| formula | symmetry | case | theory | remark | calculated E<sub>gap</sub> [eV] | expt. |
|---|---|---|---|---|---|---|
| Ge<sub>4</sub>SeSnTe<sub>4</sub> | Cm, monoclinic | under biaxial strain of -3% in the (100) plane | HSE | doubtful | 0.4 | - |
| FeNiPtTi | Pmmm, orthorhombic | - | r2SCAN+rVV10 | doubtful | 0.0 | - |
| BGaP<sub>2</sub> | P3m1, trigonal | under biaxial strain of +1.6% in the (0001) plane | GW (G0W0@LDA) | - | 1.3 | - |
| HfS<sub>4</sub>Zr | P-3m1, trigonal | under biaxial strain of -0.8% in the (0001) plane | PBE+D3(BJ) | - | 0.7 | - |
| NaNbSe2 | P63/mmc | - | GW (G0W0@PBEsol) | - | 0.8 | - |
| Hf2ZrNbS8 | P-42m | at 5 GPa | DFT-LDA | - | 0.0 | - |
| Co<sub>3</sub>MnNi | R3m, rhombohedral | under 6 GPa | r²SCAN | - | 0.0 | - |
| Se<sub>4</sub>TaTi | Cmmm, orthorhombic | - | r²SCAN | - | 0.0 | - |
| Mg<sub>3</sub>O<sub>4</sub>Zn | R-3m, rhombohedral | - | GGA-PBEsol | - | 3.0 | - |
| CoCuGe<sub>2</sub>La | I-4m2, tetragonal | - | DFT-LDA | - | 0.0 | - |
| C<sub>2</sub>SiZr | P6<sub>3</sub>mc, hexagonal | - | PBE0@PBE | - | 1.9 | - |
| HfSe<sub>8</sub>TiZr<sub>2</sub> | R3m, rhombohedral | under 2 GPa | GGA-PBEsol | - | 0.0 | - |
| AlGa<sub>3</sub>InN<sub>8</sub>Y<sub>3</sub> | Pm, monoclinic | +3% strain applied along the [001] axis | HSE06@PBE | - | 2.2 | - |
| AlInPSb | Pmm2, orthorhombic | +0.75% strain applied along the [100] axis | HSE06@PBE | - | 0.9 | - |
| Mg<sub>3</sub>O<sub>8</sub>Zn<sub>5</sub> | P3m1, trigonal | P3m1-ordered, unlike-pair fraction 25% | GGA-PBEsol | - | 1.3 | - |
| hexagonal GaInO<sub>3</sub> | P6<sub>3</sub>/mmc, hexagonal | - | GGA-PBE | - | 1.6 | GaInO3 (β-Ga2O3 type, C2/m): band gap 3.3 eV (approximate) |
| O<sub>4</sub>SiTi | P2, monoclinic | under biaxial strain of -1.5% in the (100) plane | PBEsol+U | - | 4.4 | - |
| CuO | P42/mmc | -1% uniaxial strain along [110] | AM05 | - | 0.0 | - |
| Hf<sub>3</sub>O<sub>8</sub>Sn | C222, orthorhombic | using the Hf<sub>3</sub>TiO<sub>8</sub> cell parameters | GGA-PBEsol | - | 4.4 | - |
| InN<sub>3</sub>ScY | Imm2, orthorhombic | - | DFT-LDA | - | 1.1 | - |
| Hg<sub>5</sub>Se<sub>2</sub>Te<sub>3</sub> | R3m, rhombohedral | +3% biaxial (001) strain at constant perpendicular cell length | GGA-PBEsol | - | 0.0 | - |
| HfO<sub>8</sub>Ti<sub>2</sub>Zr | I-4, tetragonal | - | HSE | - | 4.8 | - |
| PtS<sub>2</sub>Se<sub>2</sub>V | P3m1, trigonal | using the SnPtS<sub>2</sub>Se<sub>2</sub> cell parameters | PBE+D3(BJ) | - | 0.0 | - |
| MoSe<sub>2</sub>Te<sub>2</sub>W | P3m1, trigonal | under biaxial strain of +2% in the (0001) plane | GW (G0W0@PBE) | doubtful: the step to a band edge, which was taken from another method's bands, may not hold here | 0.8 | - |
| β-GaS | P63/mmc | - | HSE06@PBE | - | 2.3 | band gap 2.5 eV |
| HfTiN2 | P-6m2 | +2.25% shear strain between [11-20] and [1-100] | GGA-PBEsol | - | 0.0 | - |
| Ge<sub>3</sub>Se<sub>4</sub>Sn | Pm, monoclinic | +1% strain applied along the [100] axis | GW (G0W0@PBEsol) | - | 0.9 | - |
| cubic BaTiO3 | Pm-3m | - | HSE | - | 3.0 | band gap 3.41 eV (thermal gap from high-temperature equilibrium conductivity (above 600 C), conductivity minimum vs PO2) |
| MgTe<sub>3</sub>Zn<sub>2</sub> | P-4m2, tetragonal | [100]–[001] shear strain: +4.5% | GGA-PBE | - | 1.4 | - |
| GaSb | Pm-3m | on the lattice of InSb | GGA-PBEsol | - | 0.0 | unstrained GaSb (phase not stated): band gap 0.7 eV (300 K, bulk) |
| AgCrTe2 | R3m | +3% biaxial strain in the (0001) plane | r2SCAN+rVV10 | - | 0.0 | - |
| BrCsIK | P4mm, tetragonal | under biaxial strain of +2% in the (100) plane | LAK | - | 4.3 | - |